We ran rev-vdW-DF2 on CH3CH2O adsorbed on Ir(111) precovered with 1.9 hfac per nm² (1.61 nm² cell, hfac: hexafluoroacetylacetonate) and found that its net Bader charge of the adsorbate is -0.27 e, its ΔΦ_ads is -0.27 eV and its largest harmonic frequency of the adsorbed species is 3054 1/cm. When the reaction Ta-O + HCl → Ta-Cl + H-O of one molecule with one Ta-O bond in amorphous Ta2O5 (at one 1.92 Å bond picked for a low product, with the attacked Ta bonded to 5 O, and the leaving O to 2 Ta at an angle of 132° to the bond, in the product) is calculated with r²SCAN+rVV10 (remark: a learned potential made the glass; other bonds change too; the molecule splits at another bond first; the attacked bond doesn't fully break), the net charge on the attacked Ta by Bader partitioning is 2.93 e, the Bader effective charge of the departing O atom is -1.31 e, the Bader charge on the Cl atom of the molecule is -0.62 e and the atoms-in-molecules (AIM) net charge of the transferred hydrogen is 0.66 e. We ran DD-r²SCAN on the complex formed by a N interstitial and an As dopant on a N site in GaN (net magnetization 1 μB (q = +2), 0 μB (q = +1)) (remark: it has rearranged away from the named sites; one charge is never the lowest (negative U); the pair isn't bound at some charges; such values missed their lab check) and found that its ΔE_rel at q = +2, initial geometry q = +1 is 0.61 eV, its Huang–Rhys S of the final charge state +2 after a vertical transition at the geometry of charge state +1 is 15, its energy of the effective phonon mode at charge +2, 1D configuration coordinate for the +2/+1 transition is 34 meV, its ΔE_rel at q = +1, initial geometry q = +2 is 0.66 eV, its Huang–Rhys S of the final charge state +1 after a vertical transition at the geometry of charge state +2 is 16 and its energy of the effective phonon mode at charge +1, 1D configuration coordinate for the +2/+1 transition is 35 meV. We ran rev-vdW-DF2 on an antiparallel bilayer of GaSe-type AlS on PtS2 midway between AbC AccA and AbC BaaB stacking (sites labeled bottom to top, uppercase for anions and lowercase for cations, strained to the same lattice parameter) (remark: not checked against measurements) and found that its energy relative to AbC AccA stacking is 18.52 meV per unit cell, its d_int (distance between the layers' facing atomic planes) is 3.146 Å and its ΔV (top vacuum − bottom vacuum) is 185.6 mV. When (Na, Sc)-codoped w-ZnO with Na on 8.33% and Sc on 8.33% of cation sites (no applied stress, one SQS realization with cell contents Zn40Na4Sc4O48) is calculated with DFT (PBEsol) (remark: not checked against measurements), the electromechanical coupling factor kt² is 9.8 %. When rock salt ZnO with Na on 16.7% of the cation sites and In on 16.7% of the cation sites (stress-free, one quasi-random Zn32Na8In8O48 cell) is calculated with r²SCAN+rVV10, the O effective coordination number is 5.7 and the d_mean(O), bond length is 2.163 Å. When the band of the O-H stretch of hydrogen-bonded OH bonded to La and Si (the lower in wavenumber of 2 such; one mode per cell) at the reacting site before the step La-O-H* + Hf(NMe2)4 → La-O-Hf(NMe2)3* + HNMe2 (earlier: LaCp3 binds at O-H and loses Cp as CpH, then H2O replaces the grafted group's Cp with OH, releasing CpH (twice)) on α-cristobalite SiO2(101) surface with 4.9 single silanol groups per nm² (supercell cross-section 1.6 nm²) is calculated with rev-vdW-DF2 (remark: other bonds also changed, which the equation doesn't show), the mean internuclear distance r of the bonds taking part in the stretch is 1.018 Å. When a Zn atom (bonded to 4 O at 1.97 to 2.07 Å) in a-In–Ga–Zn–O with cation ratio In:Ga:Zn = 1:2:1 (pristine structure from quench run 5) is calculated with r2SCAN meta-GGA (remark: such values missed their lab check; a learned potential made the glass), the C_Q(⁶⁷Zn) is 16.6 MHz and the EFG asymmetry parameter η is 0.32. When an ordered monolayer of the carboxylic acid C7H6O2 (R-COOH → RCOO* + ½ H2, R = phenyl) on bare Pd(111) (3.81 molecules per nm², 2 per cell) is calculated with rev-vdW-DF2 (remark: this kind of calculation missed its lab check; r2SCAN+rVV10's magnetism here may be an artefact), the monolayer height, measured from the uncoated surface's highest atom to the molecules' highest atom with H omitted is 6.9 Å. When Y migration by the vacancy mechanism in Os in P63/mmc (on Os's site, paired with a vacancy of Os) is calculated with optB86b-vdW on r²SCAN geometries (remark: not checked against measurements), the migration barrier within the (001) plane is 2.97 eV, the upper limit on the migration energy for diffusion in all three dimensions is 3.13 eV, the maximum saddle-point energy of the dopant-moving jumps, with the lowest dopant–vacancy pair as zero is 0.84 eV and the solute–vacancy binding energy (positive = attractive) is 0.90 eV. We ran HSE06 hybrid DFT on Sb on Si's site with added H near the interface of nitrided SiO2 on the polar faces of 4H-SiC (3.1 Å from interface 1 into the 4H-SiC, Si-face (0001) 4H-SiC in contact with nitrided SiO2) (remark: one site in one model; a metastable level; its depth differs with its charge; this method missed its lab check) and found that its +2/+1 trap level above the valence band edge of 4H-SiC is 1.17 eV and its +1/0 trap level above the valence band edge of 4H-SiC is 1.02 eV. When a single Au adatom at an A step (with a square microfacet) of Mg(0001) is calculated with r²SCAN+rVV10 (remark: the adatom is metastable, as it's lower once it enters or rearranges the surface), the first-neighbour Mg distance at the step foot is 2.60 Å and the magnitude of the Hirshfeld spin moment at the step's foot is 0.00 Bohr magnetons. When the complex formed by an interstitial H atom and an Y dopant on a Hf site in monoclinic HfO2 (charge +1, spin 1/2, about C1 symmetry, nucleus: Hf with 7 O at 2.04 to 2.23 Å, 2.14 Å from the atom with the most spin) is calculated with PBEsol on HSE06 geometries, the atomic spin population (Voronoi partitioning) is -0.010 electrons. We ran DFT-LDA on wurtzite-structure ZnO with 4.17% cation-site occupancy by aluminum and 2.08% charge-compensating metal-site vacancies (no applied stress, one SQS realization with cell contents Zn45Al2O48, uniformly poled (one domain)) (remark: not checked against measurements) and found that its elastic constant C11 is 210 GPa, its elastic constant C12 is 129 GPa, its elastic constant C13 is 114 GPa, its elastic constant C33 is 223 GPa and its elastic constant C44 is 37 GPa. When a silicon adatom on molybdenum (211) is calculated with transition-state theory on PBEsol with r²SCAN+rVV10's prefactor (remark: the same calculation in r2SCAN+rVV10 missed its lab check on barriers), the surface-diffusion hop rate per path, second-lowest-barrier direction, 25 °C is 1.6e-21 s⁻¹, the surface-diffusion hop rate per path, second-lowest-barrier direction, 100 °C is 8.4e-15 s⁻¹, the surface-diffusion hop rate per path, second-lowest-barrier direction, 250 °C is 3.9e-07 s⁻¹ and the surface-diffusion hop rate per path, second-lowest-barrier direction, 400 °C is 0.0070 s⁻¹. We ran PBEsol on HSE06 geometries on a Mo dopant on a Zr site in monoclinic ZrO2 (charge 0, spin 1, about C1 symmetry, nucleus: Zr with 7 O at 2.05 to 2.28 Å, 3.43 Å from the atom with the most spin) (remark: not checked against measurements) and found that its quadrupolar coupling constant of ⁹¹Zr is -20.7 MHz. When the transition state of the gas-phase oxidative addition Pt(CH3)2(cod) + HF → PtH(CH3)2(cod)F (singlet path; cod: 1,5-cyclooctadiene) is calculated with ωB97X-D3(BJ), the length of the F-H bond being cleaved is 1.36 Å, the MBO(F–H) for the breaking bond is 0.31, the r_Pt–F (forming bond) is 2.25 Å, the Mayer bond order (MBO) of the Pt–F bond being formed is 0.29, the r_Pt–H (forming bond) is 1.59 Å and the Mayer bond order (MBO) of the Pt–H bond being formed is 0.63. We ran transition-state theory on RPBE//r²SCAN+rVV10 on the ligand transfer F* + NbCl5 → Cl* + NbFCl4, which hands Cl to a top Li atom (originally bonded to 5 F) on (100)-oriented LiF surface (1.18 nm^2 surface supercell) (remark: r2SCAN+rVV10 missed its lab check on barriers; a higher saddle may lie on the way; a lower path may exist; this method's largest rise lies between other states) and found that its log10 of the rate of passing over the activation barrier in s⁻¹ per available site, gas reactant at 1 Torr, 150 °C is -4.9, its log10 of the rate of passing over the activation barrier in s⁻¹ per available site, gas reactant at 1 Torr, 250 °C is -3.8 and its log10 of the rate of passing over the activation barrier in s⁻¹ per available site, gas reactant at 1 Torr, 350 °C is -3.1. We ran ωB97M-V//ωB97X-D3(BJ) on the reactant complex of the gas-phase oxidative addition Rh(hfac)(CO) + H2O → RhH(hfac)(OH)(CO) (singlet; hfac: hexafluoroacetylacetonate) (remark: not checked against measurements) and found that its enthalpy relative to the separated reactants at 298 K is -109.6 kJ/mol. When an In atom (bonded to 5 O; 3.43 Å from the defect) at an O vacancy holding one H (charge -1; as H on metal; the missing O was bonded to 2 In and 1 Ga; nearest metals In at 1.9 Å, In at 2.0 Å, Ga at 2.8 Å, In at 3.4 Å and In at 3.4 Å) in a-InGaO (In:Ga = 2:1) is calculated with r2SCAN meta-GGA (remark: not checked against measurements; a learned potential made the glass; it may ionize in a larger cell; metals trap two of the electrons, and in HSE06 such forms are almost never as stable as charge +1; includes a lasting rearrangement of the glass; without the cell's charged background, about 0.2 eV higher per unit of positive charge; with the core hole its sign may differ), the ΔE_B(In 1s, initial state) with respect to the pristine-film In average is -0.02 eV and the initial-state In 1s core-level binding energy shift relative to the same atom in the defect-free structure is -0.58 eV. When diffusion of the N self-interstitial along the Σ5 (310)[001] symmetric tilt grain boundary in rock-salt TiN is calculated with RPBE (remark: not checked against measurements), the E_m along [001] is 1.89 eV, the E_m along [1-30] is 2.06 eV, the excess migration barrier over bulk for the easiest direction is 1.22 eV and the migration barrier in the easiest direction minus the bulk's, plus the segregation energy is -2.45 eV. When a 2-atom Ti cluster on the bare, p(2×2)-reconstructed Ge(100) surface with buckled dimers (best structure found, including reacted configurations) is calculated with DFT (PBEsol) (remark: the same calculation in r2SCAN+rVV10 missed its lab check; an atom lies within the surface; includes the cost of raising sunken adatoms to the surface; it reacts with the surface, and a lower structure may well be missing), the binding energy per atom relative to isolated adatoms (positive = bound) is -0.40 eV. When Ti(cyclo[CCHCHCHCH])(N(CH3)2)3 adsorbed on Si/Ti-terminated C54-TiSi2(131) (axes a < b < c) is calculated with rev-vdW-DF2 (remark: an adsorbate's ring lies on the surface, and has nearly left its metal; some starts fell apart, so it may be short-lived), the Ti–C bond length in the adsorbate is 2.12 Å and the maximum C-C bond length within the adsorbate is 1.45 Å. When Cr on Ge's site in rutile GeO2 in P42/mnm (charge +1, spin 1/2, about D2h symmetry, nucleus: Ge with 6 O at 1.86 to 1.92 Å, 3.44 Å from the atom with the most spin, mean of 4 alike) is calculated with HSE06 hybrid DFT, the C_Q(⁷³Ge) is 16.2 MHz, the EFG asymmetry parameter η is 0.30, the atomic spin population (Voronoi partitioning) is 0.001 electrons, the PAW-sphere s spin population of the atom is 0.001 electrons and the p-projected spin magnetization within the atom's PAW sphere is 0.001 electrons. We ran HSE06 on r²SCAN geometries on an O atom (bonded to 3 In and 1 Zn at 2.02 to 2.25 Å) in a-In–Ga–Zn–O with cation ratio In:Ga:Zn = 3:1:1 (pristine structure from quench run 7) (remark: such values missed their lab check; a learned potential made the glass) and found that its oxygen-17 quadrupolar coupling C_Q is 2.77 MHz. When an O atom (bonded to 1 In and 2 Ga; 3.07 Å from the defect) at an O vacancy with two H 4.2 and 7.2 Å away (charge +2; as one H on metal and a hydroxyl; the missing O was bonded to 3 Ga; the metals nearest to the vacant site are Ga at 1.9 Å, Ga at 2.2 Å, Ga at 2.3 Å, Ga at 3.0 Å and Ga at 3.0 Å) in a-InGaO (In:Ga = 1:5) is calculated with r2SCAN meta-GGA (remark: not checked against measurements; a learned potential made the glass; without the cell's charged background, about 0.2 eV higher per unit of positive charge; with the core hole its sign may differ), the ΔE_B(O 1s, initial state) with respect to the pristine-film O average is 0.28 eV and the initial-state O 1s core-level binding energy shift relative to the same atom in the defect-free structure is 0.64 eV. We ran harmonic transition-state theory on RPBE//rev-vdW-DF2 on cleavage of Ta(CH3)3Cl2* into Ta(CH3)3Cl* + Cl* on a TaSi2(10-12) slab terminated by Si and pre-covered by 3.9 N(CH3)2 per nm² (cell cross-section 1.53 nm^2) (remark: may be too fast, as any rise to the separated fragments isn't counted) and found that its log10 of the reactive sticking coefficient at 300 °C, neglecting site blocking by the layer is -28.1. We ran HSE06 hybrid DFT on the complex formed by a Zr dopant on an Al site and a La dopant on an Al site in α-Al2O3 in R-3c (charge +2, spin 1/2, about C1 symmetry, nucleus: Al with 6 O at 1.77 to 2.24 Å, 2.24 Å from the atom with the most spin) (remark: the isotropic part lacks core polarization) and found that its principal ²⁷Al hyperfine coupling of smallest magnitude is -19.2 MHz, its aluminum-27 A-tensor principal value ranked second by magnitude is -19.9 MHz and its ²⁷Al principal hyperfine constant A_ii (largest in magnitude) is -20.6 MHz. When magnesium and titanium co-doped AlN, hexagonal BN-like polymorph with planarity enforced, 16.7% and 16.7% of cation sites respectively (in-plane lattice fixed to that of wurtzite (0001) at +2% biaxial strain, one Al32Mg8Ti8N48 special quasirandom structure) is calculated with r²SCAN+rVV10, the average Bader charge per Al atom is 2.52 e, the average Bader charge per Mg atom is 1.70 e, the average Bader charge per Ti atom is 2.04 e and the average Bader charge per N atom is -2.31 e. When Na substituted at the W position in non-crystalline W39Si23N38 (averaged over sites) is calculated with r2SCAN meta-GGA (remark: not checked against measurements; a learned potential made the glass; some hops differ from the host atom's; only 2 sites gave a value; sites were chosen for an easy hop of the host's atom), the binding energy with an adjacent tungsten vacancy, positive when binding is favorable is -0.20 eV and the E_a(vacancy hop) − E_a(W self-hop), from barrier difference minus vacancy binding is -0.90 eV. When a (111)-oriented BaTiO3/CaTiO3 perovskite superlattice (repeated bilayers of 3 and 1 cation planes, free of stress, P1 symmetry, pseudocubic axes a, b, c from shortest to longest) is calculated with PBEsol on r²SCAN+rVV10 geometries (remark: not checked against measurements), the mean Born dynamical charge of barium in the a direction is 2.74 e, the average Born effective charge of Ba along the b axis is 2.74 e, the mean cc component of the Born effective charge tensor of Ba is 2.85 e, the mean Born dynamical charge of calcium in the a direction is 2.54 e, the average Born effective charge of Ca along the b axis is 2.56 e and the mean cc component of the Born effective charge tensor of Ca is 2.61 e. When the reaction Hf* + F* + Sn(acac)2(g) → Hf(acac)* + SnF(acac)(g) at a top Hf atom (originally bonded to 6 F; already out on the surface, 6.3 Å from its lattice site) on fluorinated m-HfO2(-111), F areal density 18.3 × 10¹⁴ cm⁻² (for a reconstructed variant of the surface, lateral cell area 1.31 nm²) is calculated with ωB97M-V//r²SCAN+rVV10 (remark: not checked against measurements; the surface has many rebuilt forms, and lower ones may exist; the surface is metastable, as it has a lower form), the energy change on ligand uptake is -1.23 eV.